First-principles data

| formula | symmetry | theory | result |
|---|---|---|---|
| SrCoRuSi2 | #119 | r²SCAN | ω_p 3.61 eV; rms Fermi velocity ⟨v_F²⟩^(1/2) 4.44 ×10⁵ m/s; ρ_0 × λ 17.7 ×10⁻¹⁶ Ω m²; lowest plasma frequency ω_p 3.06 eV; maximum plasma energy ħω_p 4.51 eV; ρ_0λ along the best axis 12.5 ×10⁻¹⁶ Ω m² |
| Sc3Au4Zn2 | #12 | r²SCAN | ω_p 3.39 eV; rms Fermi velocity ⟨v_F²⟩^(1/2) 3.87 ×10⁵ m/s; ρ_0 × λ 17.9 ×10⁻¹⁶ Ω m²; lowest plasma frequency ω_p 3.17 eV; maximum plasma energy ħω_p 3.77 eV; ρ_0λ along the best axis 15.1 ×10⁻¹⁶ Ω m² |
| Ta3Fe | #123 | r²SCAN | ω_p 5.08 eV; rms Fermi velocity ⟨v_F²⟩^(1/2) 5.38 ×10⁵ m/s; ρ_0 × λ 10.8 ×10⁻¹⁶ Ω m²; lowest plasma frequency ω_p 3.22 eV; maximum plasma energy ħω_p 5.79 eV; ρ_0λ along the best axis 8.25 ×10⁻¹⁶ Ω m² |
| Au3In2Ga | Cmcm | r²SCAN | ω_p 6.81 eV; rms Fermi velocity ⟨v_F²⟩^(1/2) 10.4 ×10⁵ m/s; ρ_0 × λ 11.7 ×10⁻¹⁶ Ω m²; lowest plasma frequency ω_p 6.43 eV; maximum plasma energy ħω_p 7.06 eV; ρ_0λ along the best axis 10.6 ×10⁻¹⁶ Ω m² |
| La5Rh2Sb | I4/mcm | r²SCAN | ω_p 2.03 eV; rms Fermi velocity ⟨v_F²⟩^(1/2) 2.46 ×10⁵ m/s; ρ_0 × λ 32.1 ×10⁻¹⁶ Ω m²; lowest plasma frequency ω_p 1.55 eV; maximum plasma energy ħω_p 2.23 eV; ρ_0λ along the best axis 27.0 ×10⁻¹⁶ Ω m² |
| Ba3Rh2O7 | #139 | r²SCAN | ω_p 2.91 eV; rms Fermi velocity ⟨v_F²⟩^(1/2) 3.10 ×10⁵ m/s; ρ_0 × λ 20.0 ×10⁻¹⁶ Ω m²; lowest plasma frequency ω_p 0.12 eV; maximum plasma energy ħω_p 3.57 eV; ρ_0λ along the best axis 13.3 ×10⁻¹⁶ Ω m² |
| Au3ZnGa2 | #59 | r²SCAN | ω_p 5.87 eV; rms Fermi velocity ⟨v_F²⟩^(1/2) 10.9 ×10⁵ m/s; ρ_0 × λ 16.4 ×10⁻¹⁶ Ω m²; lowest plasma frequency ω_p 5.76 eV; maximum plasma energy ħω_p 5.94 eV; ρ_0λ along the best axis 15.6 ×10⁻¹⁶ Ω m² |
| Pd2Ag4Au5 | C2/m | r²SCAN | ω_p 6.40 eV; rms Fermi velocity ⟨v_F²⟩^(1/2) 9.70 ×10⁵ m/s; ρ_0 × λ 11.9 ×10⁻¹⁶ Ω m²; lowest plasma frequency ω_p 5.23 eV; maximum plasma energy ħω_p 7.62 eV; ρ_0λ along the best axis 8.17 ×10⁻¹⁶ Ω m² |
| Sr4GeP | #123 | r²SCAN | ω_p 2.30 eV; rms Fermi velocity ⟨v_F²⟩^(1/2) 4.50 ×10⁵ m/s; ρ_0 × λ 46.8 ×10⁻¹⁶ Ω m²; lowest plasma frequency ω_p 2.22 eV; maximum plasma energy ħω_p 2.46 eV; ρ_0λ along the best axis 42.9 ×10⁻¹⁶ Ω m² |
| ZrPdCuSi2 | #119 | r²SCAN | ω_p 4.25 eV; rms Fermi velocity ⟨v_F²⟩^(1/2) 6.21 ×10⁵ m/s; ρ_0 × λ 17.5 ×10⁻¹⁶ Ω m²; lowest plasma frequency ω_p 4.21 eV; maximum plasma energy ħω_p 4.26 eV; ρ_0λ along the best axis 16.8 ×10⁻¹⁶ Ω m² |
| Hf4Ir7Ga6 | Im-3m | r²SCAN | ω_p 2.02 eV; rms Fermi velocity ⟨v_F²⟩^(1/2) 1.81 ×10⁵ m/s; ρ_0 × λ 23.5 ×10⁻¹⁶ Ω m² |
| YIrAl11 | #12 | r²SCAN | ω_p 5.39 eV; rms Fermi velocity ⟨v_F²⟩^(1/2) 6.90 ×10⁵ m/s; ρ_0 × λ 12.7 ×10⁻¹⁶ Ω m²; lowest plasma frequency ω_p 4.49 eV; maximum plasma energy ħω_p 6.26 eV; ρ_0λ along the best axis 9.67 ×10⁻¹⁶ Ω m² |